4H-SiC [P63mc], vanadium (V, which isn't a vacancy) on Si's site next to interstitial F, 4H polytype, charge +1, spin 1/2, on the quasi-cubic site of Si, about C1 symmetry, nucleus: Si with 4 C at 1.82 to 1.97 Å and 1 V at 2.57 Å, 2.57 Å from the atom with the most spin by r²SCAN on HSE06 geometries (remark: the isotropic part lacks core polarization) → isotropic ²⁹Si hyperfine coupling a -14.6 MHz, axial ²⁹Si hyperfine coupling b (A∥ = a + 2b) -0.84 MHz